triclinic C<sub>6</sub>H<sub>11</sub>Cl<sub>2</sub>N<sub>3</sub>O<sub>10</sub> (P-1) by r²SCAN+rVV10 => nearest neighbours (H–O) 0.97 Å, nearest neighbours (H–N) 1.02 Å, nearest neighbours (C–H) 1.08 Å, nearest neighbours (C–O) 1.22 Å, nearest neighbours (C–N) 1.33 Å, nearest neighbours (O–Cl) 1.44 Å